Simulation summary

| Crystal | System | Theory | Remark | Result |
|---|---|---|---|---|
| amorphous form of InGaZnO4 | O atom (bonded to 1 In, 2 Ga and 1 Zn; 2.88 Å from the defect) at an O vacancy holding one H (charge +1; as H on metal; the missing O was bonded to 1 In, 1 Ga and 2 Zn; nearest metals Zn at 2.1 Å, Ga at 2.1 Å, In at 2.1 Å, Zn at 2.3 Å and Zn at 3.3 Å) | LAK on r²SCAN geometries | such values missed their lab check; a learned potential made the glass | quadrupole coupling C_Q of ¹⁷O 2.70 MHz |
| amorphous In-Ga-Zn-O (In:Ga:Zn = 3:2:1) | O atom (bonded to 2 Ga and 2 Zn; 2.93 Å from the defect) at interstitial H (charge -1; as a hydroxyl; nearest metals Ga at 2.3 Å, Zn at 2.5 Å, Ga at 2.6 Å, In at 2.8 Å and In at 2.8 Å) | r²SCAN | such values missed their lab check; a learned potential made the glass; metals trap two of the electrons, and in HSE06 such forms are almost never as stable as charge +1; includes a lasting rearrangement of the glass | quadrupole coupling C_Q of ¹⁷O 2.61 MHz; field-gradient asymmetry η 0.15 |
| amorphous In-Ga-Zn-O (In:Ga:Zn = 3:1:2) | O atom (bonded to 2 Ga and 1 Zn at 1.83 to 1.94 Å) (the lower in coupling of 2 such), defect-free quenched configuration #4 | HSE06 on r²SCAN geometries | such values missed their lab check; a learned potential made the glass | quadrupole coupling C_Q of ¹⁷O 5.06 MHz |
| amorphous In-Ga oxide (In:Ga = 1:1) | O atom (bonded to 3 In and 1 Ga; to 2 In and 1 Ga without the defect; 3.09 Å from the defect) at an O vacancy holding two H (charge +2; as one H on metal and a hydroxyl; the missing O was bonded to 1 In and 2 Ga; nearest metals In at 2.0 Å, Ga at 2.2 Å, Ga at 2.2 Å, Ga at 3.2 Å and In at 3.3 Å) | r²SCAN | such values missed their lab check; a learned potential made the glass; the structure isn't a minimum in HSE06 | quadrupole coupling C_Q of ¹⁷O 2.31 MHz; field-gradient asymmetry η 0.28 |
| amorphous In-Ga-Zn-O (In:Ga:Zn = 4:1:1) | O atom (bonded to 3 In and 1 Ga at 1.96 to 2.28 Å), defect-free quenched configuration #3 | r²SCAN | such values missed their lab check; a learned potential made the glass | quadrupole coupling C_Q of ¹⁷O -1.65 MHz; field-gradient asymmetry η 0.48 |
| amorphous In-Zn oxide (In:Zn = 1:5) | O atom (bonded to 4 Zn; 3.08 Å from the defect) at an O vacancy (charge +2; the missing O was bonded to 4 Zn; nearest metals Zn at 1.7 Å, Zn at 2.1 Å, Zn at 2.9 Å, Zn at 2.9 Å and Zn at 3.0 Å) | LAK on r²SCAN geometries | such values missed their lab check; a learned potential made the glass | quadrupole coupling C_Q of ¹⁷O 2.83 MHz |
| amorphous In-Ga-Zn-O (In:Ga:Zn = 2:1:2) | O atom (bonded to 2 Ga and 1 Zn at 1.86 to 1.97 Å), defect-free quenched configuration #1 | r²SCAN | such values missed their lab check; a learned potential made the glass | quadrupole coupling C_Q of ¹⁷O -2.60 MHz; field-gradient asymmetry η 0.59 |
| amorphous In-Ga-Zn-O (In:Ga:Zn = 1:3:6) | O atom (bonded to 4 Zn; 2.90 Å from the defect) at an O vacancy (charge 0; the missing O was bonded to 2 Ga and 1 Zn; nearest metals Ga at 1.3 Å, Ga at 1.3 Å, Zn at 3.0 Å, Zn at 3.0 Å and Zn at 3.5 Å) | HSE06 on r²SCAN geometries | such values missed their lab check; a learned potential made the glass; includes a lasting rearrangement of the glass; the sign means little, as η is near 1 | quadrupole coupling C_Q of ¹⁷O -3.52 MHz |
| amorphous In-Ga-Zn oxide (In:Ga:Zn = 5:1:3) | O atom (neighbours Ga at 1.84 Å (which has 4 O), Ga at 1.91 Å (3 O), In at 2.16 Å (6 O); 3.09 Å from the defect) at an O vacancy (charge 0; the missing O was bonded to 2 In, 1 Ga and 1 Zn; nearest metals Ga at 1.7 Å, Zn at 1.7 Å, In at 2.5 Å, In at 3.0 Å and Ga at 3.5 Å) | LAK on r²SCAN geometries | such values missed their lab check; a learned potential made the glass | quadrupole coupling C_Q of ¹⁷O 4.71 MHz; field-gradient asymmetry η 0.45 |
| amorphous In-Ga-Zn-O (In:Ga:Zn = 1:1:2) | O atom (bonded to 3 In and 1 Zn; 2.57 Å from the defect) at interstitial H (charge -1; as H on metal; nearest metals In at 1.8 Å, In at 1.9 Å, Zn at 2.2 Å, Zn at 2.9 Å and Zn at 3.2 Å) | r²SCAN | such values missed their lab check; a learned potential made the glass; usually not the lowest form at this charge; includes a lasting rearrangement of the glass | quadrupole coupling C_Q of ¹⁷O -1.91 MHz; field-gradient asymmetry η 0.65 |
| amorphous In-Ga-Zn-O (In:Ga:Zn = 2:1:1) | O atom (bonded to 2 In and 1 Ga; 3.89 Å from the defect) at interstitial H (charge -1; as a hydroxyl; nearest metals In at 2.5 Å, In at 2.7 Å, Zn at 2.8 Å, Zn at 2.8 Å and In at 2.9 Å) | HSE06 on r²SCAN geometries | such values missed their lab check; a learned potential made the glass; the structure isn't a minimum in HSE06; metals trap two of the electrons, and in HSE06 such forms are almost never as stable as charge +1; includes a lasting rearrangement of the glass | quadrupole coupling C_Q of ¹⁷O 5.67 MHz |
| a-GaZnO (Ga:Zn = 1:1) | O atom (bonded to 1 Ga and 2 Zn at 1.83 to 1.95 Å), defect-free quenched configuration #2 | LAK on r²SCAN geometries | such values missed their lab check; a learned potential made the glass | quadrupole coupling C_Q of ¹⁷O 3.45 MHz |
| amorphous In-Ga-Zn oxide (In:Ga:Zn = 4:2:3) | O atom (bonded to 4 In; 2.84 Å from the defect) at interstitial H (charge +1; as a hydroxyl; nearest metals Zn at 2.2 Å, Zn at 2.6 Å, In at 2.6 Å, In at 2.7 Å and In at 2.8 Å) | r²SCAN | such values missed their lab check; a learned potential made the glass | quadrupole coupling C_Q of ¹⁷O -1.96 MHz; field-gradient asymmetry η 0.64 |
| a-InGaO (In:Ga = 1:5) | O atom (bonded to 3 Ga; 3.80 Å from the defect) at interstitial H (charge +1; as a hydroxyl; nearest metals Ga at 2.3 Å, Ga at 2.4 Å, Ga at 2.5 Å, Ga at 2.8 Å and Ga at 3.4 Å) | r²SCAN | such values missed their lab check; a learned potential made the glass; includes a lasting rearrangement of the glass | quadrupole coupling C_Q of ¹⁷O 4.59 MHz; field-gradient asymmetry η 0.23 |
| amorphous In-Ga-Zn-O (In:Ga:Zn = 3:1:1) | O atom (bonded to 2 In, 1 Ga and 1 Zn; 3.80 Å from the defect) at interstitial H (charge -1; as H on metal; nearest metals In at 1.7 Å, In at 2.1 Å, In at 3.1 Å, In at 3.5 Å and Ga at 4.0 Å) | LAK on r²SCAN geometries | such values missed their lab check; a learned potential made the glass; usually not the lowest form at this charge; includes a lasting rearrangement of the glass | quadrupole coupling C_Q of ¹⁷O -2.43 MHz |
| amorphous In-Ga oxide (In:Ga = 2:1) | O atom (bonded to 3 In and 1 Ga; 3.76 Å from the defect) at an O vacancy (charge +2; the missing O was bonded to 1 In and 2 Ga; nearest metals Ga at 2.1 Å, In at 2.4 Å, Ga at 2.6 Å, In at 3.3 Å and In at 3.3 Å) | LAK on r²SCAN geometries | such values missed their lab check; a learned potential made the glass | quadrupole coupling C_Q of ¹⁷O -1.79 MHz |